First-principles data

formula, system, functional, remark, bond dissociation energy D_0 [eV]
gas-phase dissociation SnMe3I → SnMe3 + I, -, CCSD(T)//ωB97X-D3(BJ), not checked against measurements, 3.04
gas-phase dissociation SiH2(OMe)2 → SiH2(OMe) + OCH3, -, r²SCAN-D4//ωB97X-D3(BJ), not checked against measurements, 4.68
the gas-phase dissociation iPr-fmd → (CH3)2CHNCHNC(CH3)2 + H, "parent molecule: the neutral radical of the N,N'-diisopropylformamidinato ligand", B2GP-PLYP-D3(BJ)//ωB97X-D3(BJ), not checked against measurements, 1.27
reaction SnCl2(NH2)(g) → SnCl2(g) + NH2(g), -, CCSD(T)//ωB97X-D3(BJ), not checked against measurements, 1.24
reaction Re(OH)3(g) → Re(OH)2(g) + OH(g), -, PBE0-D3(BJ)//ωB97X-D3(BJ), "not checked against measurements; includes a large, rough spin-orbit shift; a ground state's spin is unsure", 4.11
gas-phase dissociation tBuOH → (CH3)2COH + CH3, parent molecule: tert-butanol, r²SCAN-D4//ωB97X-D3(BJ), not checked against measurements, 3.20
dissociation of AsHBr into AsBr and H in the gas phase, -, ωB97M-V//ωB97X-D3(BJ), not checked against measurements, 2.75
dissociation of IrO2(OH)2 into IrO(OH)2 and O in the gas phase, -, CCSD(T)//ωB97X-D3(BJ), not checked against measurements; some of this molecule's thresholds have a large triples correction, 3.23
gas-phase dissociation GeHMe → GeH + CH3, -, PBE0-D3(BJ)//ωB97X-D3(BJ), not checked against measurements, 2.65
gas-phase dissociation BMe2(OSiH3) → BMe2 + SiH3O, -, ωB97M-V//ωB97X-D3(BJ), not checked against measurements, 6.45
gas-phase dissociation GeH3(tBu) → GeH2(tBu) + H, -, ωB97M-V//ωB97X-D3(BJ), not checked against measurements, 3.56
the gas-phase dissociation SbOBr2 → SbBr2 + O, -, PBE0-D3(BJ)//ωB97X-D3(BJ), not checked against measurements, 2.90